Calculated properties

With r2SCAN meta-GGA, we obtain for PbBi2MgO8 in P-421m a heat of formation of -1.27 eV atom⁻¹.
With GGA-PBEsol, we obtain for Ti5Co2NiC5 in #51 a heat of formation of -0.63 eV atom⁻¹.